First-principles data

According to r²SCAN, the (100) surface of rock-salt ZrN (space group Fm-3m) (slab: large) has a H adsorption energy (r2SCAN) of -0.284 eV. At the r²SCAN level, a Zr2CuSb3(001) slab (space group P-4m2) (slab: large) shows a H adsorption energy (r2SCAN) of -0.28 eV. At the r²SCAN level, the (130) surface of Zr4ZnO2 (space group Cmcm) shows a H adsorption energy (r2SCAN) of -1.40 eV. At the r²SCAN level, a CuCr2S4(100) slab (space group Fd-3m) shows a H adsorption energy (r2SCAN) of -0.54 eV, a Cl adsorption energy (r2SCAN) of 0.09 eV and an E_ads(H) − E_ads(Cl) (r2SCAN) of -0.63 eV. According to r²SCAN, Zr2Si (space group I4/mcm) has a H adsorption energy (r2SCAN) of -1.18 eV. According to r²SCAN, a TaAuBe(100) slab (space group Cmcm) (slab: large) has a H adsorption energy (r2SCAN) of -1.21 eV. At the r²SCAN level, the (100) surface of Ba3Ir2Ga (space group P21/c) shows a H adsorption energy (r2SCAN) of -0.777 eV. According to r²SCAN, Ta3Sb (space group Pm-3n) has a H adsorption energy (r2SCAN) of -1.00 eV. At the r²SCAN level, a LuFe2BC(112) slab (space group Cmcm) shows a H adsorption energy (r2SCAN) of -0.846 eV, a ΔE_CO* (r2SCAN) of -2.18 eV and a r²SCAN adsorption energy difference ΔE_H − ΔE_CO of 1.33 eV. At the r²SCAN level, the (001) surface of Ti13Pb3 (space group Pmm2) shows a H adsorption energy (r2SCAN) of -1.24 eV. According to r²SCAN, Hf2AlSi2 (space group Immm) has a H adsorption energy (r2SCAN) of -0.40 eV. According to r²SCAN, the (100) surface of rock-salt TiC (space group Fm-3m) has a H adsorption energy (r2SCAN) of -0.52 eV, a ΔE_NH2* (r2SCAN) of 0.36 eV and a r²SCAN adsorption energy difference ΔE_H − ΔE_NH2 of -0.89 eV. At the r²SCAN level, a MgTa2N3(103) slab (space group Immm) shows a H adsorption energy (r2SCAN) of -0.67 eV. At the r²SCAN level, a Fe3Pd5(221) slab (space group Cmmm) shows a H adsorption energy (r2SCAN) of -0.414 eV. At the r²SCAN level, a Rh13Pt3(111) slab (space group Amm2) shows a H adsorption energy (r2SCAN) of -0.683 eV, a ΔE_CO* (r2SCAN) of -2.25 eV and a r²SCAN adsorption energy difference ΔE_H − ΔE_CO of 1.56 eV. At the r²SCAN level, a UNiB4(111) slab (space group I4/mmm) shows a H adsorption energy (r2SCAN) of -0.774 eV, a ΔE_CO* (r2SCAN) of -1.84 eV and a r²SCAN adsorption energy difference ΔE_H − ΔE_CO of 1.07 eV. At the r²SCAN level, a PdPtGe2(011) slab (space group P2_1/m) shows a H adsorption energy (r2SCAN) of -0.258 eV, a ΔE_CO* (r2SCAN) of -0.75 eV and a r²SCAN adsorption energy difference ΔE_H − ΔE_CO of 0.49 eV. According to r²SCAN, a FeNb4S8(0001) slab (space group P6_3/mmc) has a H adsorption energy (r2SCAN) of 0.09 eV, a ΔE_OH* (r2SCAN) of -0.805 eV and a r²SCAN adsorption energy difference ΔE_H − ΔE_OH of 0.89 eV. At the r²SCAN level, a TiFe(110) slab (space group Pm-3m) shows a H adsorption energy (r2SCAN) of -1.26 eV, a N adsorption energy (r2SCAN) of -2.41 eV and an E_ads(H) − E_ads(N) (r2SCAN) of 1.16 eV. According to r²SCAN, BaAu11In (space group C2/m) (remark: −0.28 eV and −0.22 eV on other faces) has a H adsorption energy (r2SCAN) of -0.42 eV. According to r²SCAN, ZrTa2Al4 (space group I4/mmm) has a H adsorption energy (r2SCAN) of -0.74 eV, a ΔE_OH* (r2SCAN) of -1.762 eV and a r²SCAN adsorption energy difference ΔE_H − ΔE_OH of 1.02 eV. According to r²SCAN, Er3SbTe2 (space group Immm) has a H adsorption energy (r2SCAN) of -0.032 eV, a ΔE_CO* (r2SCAN) of -0.93 eV and a r²SCAN adsorption energy difference ΔE_H − ΔE_CO of 0.89 eV. According to r²SCAN, the (001) surface of Ti4O5 (space group I4/m) has a H adsorption energy (r2SCAN) of -0.19 eV. According to r²SCAN, a Nb2CAs MAX phase(10-10) slab (space group P6_3/mmc) has a H adsorption energy (r2SCAN) of 0.038 eV. According to r²SCAN, Hf3Pd3Al2 (space group Cmcm) (slab: large) (remark: −1.18 eV on another face) has a H adsorption energy (r2SCAN) of -0.59 eV. At the r²SCAN level, a RhAuSn2(10-10) slab (space group P-3m1) shows a H adsorption energy (r2SCAN) of -0.12 eV, a ΔE_CO* (r2SCAN) of -1.159 eV and a r²SCAN adsorption energy difference ΔE_H − ΔE_CO of 1.04 eV. At the r²SCAN level, the (001) surface of YTa2N4 (space group Cmcm) (slab: large) shows a H adsorption energy (r2SCAN) of -0.954 eV. At the r²SCAN level, a Dy4As3S(100) slab (space group I4/mmm) shows a H adsorption energy (r2SCAN) of 0.60 eV, a ΔE_NH2* (r2SCAN) of -0.39 eV and a r²SCAN adsorption energy difference ΔE_H − ΔE_NH2 of 0.99 eV. At the r²SCAN level, a NaVO2(10-14) slab (space group R-3m) shows a H adsorption energy (r2SCAN) of 0.22 eV, a ΔE_OH* (r2SCAN) of -0.822 eV and a r²SCAN adsorption energy difference ΔE_H − ΔE_OH of 1.04 eV. At the r²SCAN level, HfZr5N3 (space group Cmmm) shows a H adsorption energy (r2SCAN) of -1.37 eV. At the r²SCAN level, a Ti6PdSn(210) slab (space group Pm-3) shows a H adsorption energy (r2SCAN) of -1.53 eV. At the r²SCAN level, Rh3Si7 (space group Im-3m) shows a H adsorption energy (r2SCAN) of -0.542 eV.